## gaseous AuCl(PH3), name: chloro(phosphine)gold
r2SCAN-D4//ωB97X-D3(BJ) results
remark: not checked against measurements
first vertical ionization energy: 9.47 eV
adiabatic ionization potential: 9.39 eV
electron affinity at the fixed neutral geometry: 0.33 eV

## a single Mo adatom on two layers of pseudomorphic Pd on Mo(110)
r2SCAN+rVV10 results
remark: this method missed its lab check on metal adatoms; a lower site may have been missed; the adatom is metastable, as it's lower once it enters or rearranges the surface; the adatom is partly embedded, or the surface buckles under it; the added element's arrangement is assumed
atomic adsorption energy with respect to the isolated atom (negative means binding): -4.036 eV

## the gas-phase reaction AlH2(OSiMe3) → AlH + SiMe3(OH)
transition-state theory on PBE0-D3(BJ) results
remark: not checked against measurements
log10 of the high-pressure-limit rate constant in s⁻¹ at 200 °C: -20.0
log10 of the high-pressure-limit rate constant in s⁻¹ at 300 °C: -14.2
log10 of the high-pressure-limit rate constant in s⁻¹ at 400 °C: -10.1

## atomic O adsorbed on Rh(111) precovered with 6.0 O per nm², 1.01 nm² cell
RPBE//rev-vdW-DF2 results
remark: the same calculation in rev-vdW-DF2 missed its lab check on clean surfaces
E_form using H2O gas and H2 gas as references: 1.25 eV
ΔE_ads relative to the clean surface (positive = weaker adsorption): 0.64 eV

## bare Cu(111) surface, HfCl4 adsorbed on a full inhibitor layer of 3-hexyne (bound by hexyne → C6H9* + ½ H2; 2.7 per nm²), less one molecule per cell,, 1.48 nm² of surface per supercell
transition-state theory on r2SCAN+rVV10 results
remark: not checked against measurements; with estimated vibrations
Arrhenius parameter E_a of molecular desorption at 250 °C: 1.51 eV
base-10 logarithm of the Arrhenius A factor for non-dissociative desorption in s⁻¹ at 250 °C: 16.8
log10 of the rate coefficient for molecular desorption in s⁻¹ at 150 °C: -1.2
log10 of the rate coefficient for molecular desorption in s⁻¹ at 250 °C: 2.3
log10 of the rate coefficient for molecular desorption in s⁻¹ at 350 °C: 4.6

## Li⁻ + Cl channel of DEA to gaseous LiCl
CCSD(T)//ωB97X-D3(BJ) results
remark: not checked against measurements
thermochemical threshold at 0 K: 4.17 eV

## symmetric [010] tilt grain boundary on the (102) plane in rutile TiO2
r2SCAN results
remark: not checked against measurements; may depend on the cell's size
work of separation from the relaxed surface energies of the pristine crystal: 2.91 J m⁻²

## reaction Ru(dmpd)2* + H* → Ru(dmpd)* + Hdmpd* on Ru(0001), Hdmpd: 2,4-dimethyl-1,3-pentadiene, dmpd: 2,4-dimethylpentadienyl
RPBE//rev-vdW-DF2 results
remark: this method puts whole depositions too far uphill
energy of reaction with all species adsorbed separately: -1.65 eV